Simulation summary

Si, aluminum–gallium complex (Al_Si–Ga_Si), total magnetic moment 1 μB for q = -1 and 0 μB for q = -2
functional: DD-r2SCAN
remark: the pair isn't bound at some charges; such values missed their lab check
lattice relaxation energy in charge state -1, starting from the relaxed structure of charge state -2: 0.19 eV
S (q = -1, from the q = -2 geometry): 7.8
energy of the effective phonon mode at charge -1, 1D configuration coordinate for the -1/-2 transition: 24 meV
lattice relaxation energy in charge state -2, starting from the relaxed structure of charge state -1: 0.21 eV
S (q = -2, from the q = -1 geometry): 7.4
energy of the effective phonon mode at charge -2, 1D configuration coordinate for the -1/-2 transition: 28 meV

m-ZrO₂, silver incorporated on the zirconium sublattice, total magnetic moment 0 μB for q = +1 and 1 μB for q = 0
functional: HISS
remark: the same atoms are lower as another defect; the spin is unsure; one charge is never the lowest (negative U); from an extrapolated curve; such values missed their lab check
lattice relaxation energy in charge state +1, starting from the relaxed structure of charge state 0: 4.36 eV

cubic Y₂O₃, nickel incorporated on the yttrium sublattice, at the Y site with 6 O neighbors (average distance 2.28 Å), spin moment 0 μB in the +1 charge state and 1 μB in the 0 charge state
functional: HSE06
remark: a lower electronic state was found; such values missed their lab check
lattice relaxation energy in charge state +1, starting from the relaxed structure of charge state 0: 1.41 eV
S (q = +1, from the q = 0 geometry): 31
energy of the effective phonon mode at charge +1, 1D configuration coordinate for the +1/0 transition: 41 meV
lattice relaxation energy in charge state 0, starting from the relaxed structure of charge state +1: 1.40 eV
S (q = 0, from the q = +1 geometry): 40
energy of the effective phonon mode at charge 0, 1D configuration coordinate for the +1/0 transition: 31 meV

β-Si3N4 in P63/m, Al on Si's site next to O on N's site, on the N site with 3 Si neighbours at a mean 1.73 Å, net spin 0 μB at charge 0 and 1 μB at charge -1
functional: HISS
remark: one charge is never the lowest (negative U); such values missed their lab check
lattice relaxation energy in charge state 0, starting from the relaxed structure of charge state -1: 3.57 eV

α-quartz SiO₂ in P3₂21, carbon–hydrogen complex (C_Si–Hᵢ), total magnetic moment 0 μB for q = +1 and 1 μB for q = 0, metastable configuration at q = 0
functional: HSE06
remark: one charge is never the lowest (negative U); such values missed their lab check
lattice relaxation energy in charge state +1, starting from the relaxed structure of charge state 0: 2.77 eV
lattice relaxation energy in charge state 0, starting from the relaxed structure of charge state +1: 2.01 eV

4H-SiC in P63mc, Mg on Si's site next to a vacancy of Si, on the quasi-cubic site of Si and the quasi-cubic site of Si, net spin 1 μB at charge -1 and 2 μB at charge -2, in a metastable form at charge -2
functional: HSE06
remark: the same atoms are lower as another defect; may be a broken-symmetry spin state; the spin is unsure; the pair isn't bound at some charges; such values missed their lab check
lattice relaxation energy in charge state -1, starting from the relaxed structure of charge state -2: 0.48 eV
S (q = -1, from the q = -2 geometry): 8.6
energy of the effective phonon mode at charge -1, 1D configuration coordinate for the -1/-2 transition: 49 meV
lattice relaxation energy in charge state -2, starting from the relaxed structure of charge state -1: 0.36 eV
S (q = -2, from the q = -1 geometry): 7.2
energy of the effective phonon mode at charge -2, 1D configuration coordinate for the -1/-2 transition: 41 meV

HfZrO₄ in Pc, carbon incorporated on the oxygen sublattice, 1Hf+2Zr-coordinated O site (mean 2.11 Å), net spin polarization 1 μB in the +1 charge state and 0 μB in the 0 charge state, +1 state taken in its metastable configuration
functional: r2SCAN
remark: one charge is never the lowest (negative U); such values missed their lab check
lattice relaxation energy in charge state +1, starting from the relaxed structure of charge state 0: 1.06 eV
S (q = +1, from the q = 0 geometry): 27
energy of the effective phonon mode at charge +1, 1D configuration coordinate for the +1/0 transition: 33 meV
lattice relaxation energy in charge state 0, starting from the relaxed structure of charge state +1: 0.99 eV
S (q = 0, from the q = +1 geometry): 26
energy of the effective phonon mode at charge 0, 1D configuration coordinate for the +1/0 transition: 31 meV

tetragonal SrTiO3 in I4/mcm, Ag on Ti's site, net spin 2 μB at charge -1 and 1 μB at charge -2
functional: HSE06
remark: depends on the cell's size; may include a distortion of the host itself; such values missed their lab check
lattice relaxation energy in charge state -1, starting from the relaxed structure of charge state -2: 1.00 eV
S (q = -1, from the q = -2 geometry): 34
energy of the effective phonon mode at charge -1, 1D configuration coordinate for the -1/-2 transition: 22 meV
lattice relaxation energy in charge state -2, starting from the relaxed structure of charge state -1: 1.05 eV
S (q = -2, from the q = -1 geometry): 36
energy of the effective phonon mode at charge -2, 1D configuration coordinate for the -1/-2 transition: 22 meV

GaN, hydrogen–nitrogen complex (Hᵢ–Nᵢ), total magnetic moment 1 μB for q = +1 and 0 μB for q = 0
functional: HSE06
remark: such values missed their lab check
lattice relaxation energy in charge state +1, starting from the relaxed structure of charge state 0: 0.96 eV
S (q = +1, from the q = 0 geometry): 24
energy of the effective phonon mode at charge +1, 1D configuration coordinate for the +1/0 transition: 36 meV
lattice relaxation energy in charge state 0, starting from the relaxed structure of charge state +1: 0.82 eV
S (q = 0, from the q = +1 geometry): 20
energy of the effective phonon mode at charge 0, 1D configuration coordinate for the +1/0 transition: 36 meV

AlN, selenium incorporated on the nitrogen sublattice, total magnetic moment 0 μB for q = +1 and 1 μB for q = 0
functional: DD-r2SCAN
remark: from an extrapolated curve; such values missed their lab check
lattice relaxation energy in charge state 0, starting from the relaxed structure of charge state +1: 1.29 eV
S (q = 0, from the q = +1 geometry): 22

BN in F-43m, Cr on B's site, net spin 4 μB at charge -1 and 5 μB at charge -2
functional: r2SCAN
remark: such values missed their lab check
lattice relaxation energy in charge state -1, starting from the relaxed structure of charge state -2: 0.39 eV
S (q = -1, from the q = -2 geometry): 3.3
energy of the effective phonon mode at charge -1, 1D configuration coordinate for the -1/-2 transition: 101 meV
lattice relaxation energy in charge state -2, starting from the relaxed structure of charge state -1: 0.37 eV
S (q = -2, from the q = -1 geometry): 3.2
energy of the effective phonon mode at charge -2, 1D configuration coordinate for the -1/-2 transition: 98 meV

β-Ga₂O₃ in C2/m, calcium–vacancy complex (Ca_Ga–Vac_Ga), Ga sites with 4 O ligands, mean bond length 1.84 Å, and 6 O ligands, mean bond length 2.00 Å, net spin moment 2 μB when the charge is 0 and 1 μB when it is -1
functional: DD-r2SCAN
remark: the same atoms are lower as another defect; such values missed their lab check
lattice relaxation energy in charge state 0, starting from the relaxed structure of charge state -1: 1.30 eV
S (q = 0, from the q = -1 geometry): 34
energy of the effective phonon mode at charge 0, 1D configuration coordinate for the 0/-1 transition: 33 meV
lattice relaxation energy in charge state -1, starting from the relaxed structure of charge state 0: 1.41 eV
S (q = -1, from the q = 0 geometry): 34
energy of the effective phonon mode at charge -1, 1D configuration coordinate for the 0/-1 transition: 36 meV

α-Al₂O₃, nitrogen incorporated on the oxygen sublattice, total magnetic moment 0 μB for q = +3 and 1 μB for q = +2
functional: HISS
remark: it has rearranged away from the named sites; a lower electronic state was found; such values missed their lab check
lattice relaxation energy in charge state +3, starting from the relaxed structure of charge state +2: 2.98 eV
S (q = +3, from the q = +2 geometry): 32
energy of the effective phonon mode at charge +3, 1D configuration coordinate for the +3/+2 transition: 92 meV
lattice relaxation energy in charge state +2, starting from the relaxed structure of charge state +3: 5.74 eV
S (q = +2, from the q = +3 geometry): 110
energy of the effective phonon mode at charge +2, 1D configuration coordinate for the +3/+2 transition: 53 meV

hexagonal GeO₂, magnesium incorporated on the germanium sublattice, total magnetic moment 0 μB for q = 0 and 1 μB for q = -1, metastable configuration at q = 0
functional: DD-r2SCAN
remark: it has rearranged away from the named sites; a lower electronic state was found; from an extrapolated curve; such values missed their lab check
lattice relaxation energy in charge state -1, starting from the relaxed structure of charge state 0: 5.19 eV

bixbyite In₂O₃, fluorine–vacancy complex (F_O–Vac_In), at the In site with 6 O neighbors (average distance 2.19 Å), spin moment 1 μB in the -1 charge state and 0 μB in the -2 charge state
functional: HISS
remark: one charge is never the lowest (negative U); such values missed their lab check
lattice relaxation energy in charge state -1, starting from the relaxed structure of charge state -2: 1.28 eV
S (q = -1, from the q = -2 geometry): 43
energy of the effective phonon mode at charge -1, 1D configuration coordinate for the -1/-2 transition: 27 meV
lattice relaxation energy in charge state -2, starting from the relaxed structure of charge state -1: 1.36 eV
S (q = -2, from the q = -1 geometry): 41
energy of the effective phonon mode at charge -2, 1D configuration coordinate for the -1/-2 transition: 30 meV

GaAs, beryllium–vacancy complex (Be_Ga–Vac_Ga), total magnetic moment 2 μB for q = -2 and 1 μB for q = -3
functional: HISS
remark: the pair isn't bound at some charges; such values missed their lab check
lattice relaxation energy in charge state -2, starting from the relaxed structure of charge state -3: 0.23 eV
S (q = -2, from the q = -3 geometry): 18
energy of the effective phonon mode at charge -2, 1D configuration coordinate for the -2/-3 transition: 12 meV
lattice relaxation energy in charge state -3, starting from the relaxed structure of charge state -2: 0.36 eV
S (q = -3, from the q = -2 geometry): 25
energy of the effective phonon mode at charge -3, 1D configuration coordinate for the -2/-3 transition: 14 meV

sphalerite (ZnS), sulfur-on-zinc antisite, total magnetic moment 0 μB for q = +2 and 1 μB for q = +1
functional: DD-r2SCAN
remark: the spin is unsure; a lower electronic state was found; such values missed their lab check
lattice relaxation energy in charge state +2, starting from the relaxed structure of charge state +1: 0.52 eV
S (q = +2, from the q = +1 geometry): 21
energy of the effective phonon mode at charge +2, 1D configuration coordinate for the +2/+1 transition: 23 meV
lattice relaxation energy in charge state +1, starting from the relaxed structure of charge state +2: 1.28 eV
S (q = +1, from the q = +2 geometry): 69
energy of the effective phonon mode at charge +1, 1D configuration coordinate for the +2/+1 transition: 18 meV

HfSiO4 in I41/amd, vanadium (V, which isn't a vacancy) on Hf's site, net spin 2 μB at charge -1 and 3 μB at charge -2
functional: HISS
remark: such values missed their lab check
lattice relaxation energy in charge state -1, starting from the relaxed structure of charge state -2: 1.24 eV
S (q = -1, from the q = -2 geometry): 26
energy of the effective phonon mode at charge -1, 1D configuration coordinate for the -1/-2 transition: 41 meV
lattice relaxation energy in charge state -2, starting from the relaxed structure of charge state -1: 1.40 eV
S (q = -2, from the q = -1 geometry): 32
energy of the effective phonon mode at charge -2, 1D configuration coordinate for the -1/-2 transition: 38 meV